r²SCAN+rVV10 predicts that Ag5Ga2 (C2/c) has a net moment of 0.0 μB per atom.

r²SCAN+U predicts that triclinic Cr3O28P8VZn4 (P1, triclinic) (remark: the magnetic order is undecided) has a net moment of 0.2 μB per atom.

r²SCANh gives Ag8Hg3Ge4OsTe8S8 (P1) a net moment of 0.0 μB per atom.

r²SCAN predicts that monoclinic GdI6Na3 (C2, monoclinic) (remark: the magnetic order is undecided) has a net moment of 0.7 μB per atom.

r²SCAN predicts that tetragonal CaGe2Pd4 (P42/mnm, tetragonal) has a net moment of 0.0 μB per atom.

HSEsol gives MgSn2O3 (Pnma) a net moment of 0.0 μB per atom.

r²SCAN predicts that tetragonal HfNi4Sb4Zr2 (P-42m, tetragonal) has a net moment of 0.0 μB per atom.

r²SCAN predicts that orthorhombic Ba3PtZn2 (Pnma, orthorhombic) has a net moment of 0.0 μB per atom.

r²SCAN gives hexagonal Ge3Ti5 (P63/mcm, hexagonal) a net moment of 0.0 μB per atom.

r²SCAN+rVV10 gives rhombohedral As4Ga4HgS (R3m, rhombohedral) a net moment of 0.0 μB per atom.

r²SCAN+rVV10 gives orthorhombic HfNiTe2 (Cmce, orthorhombic) a net moment of 0.0 μB per atom.

PBEsol predicts that orthorhombic Ge4Y5 (Pnma, orthorhombic) has a net moment of 0.0 μB per atom.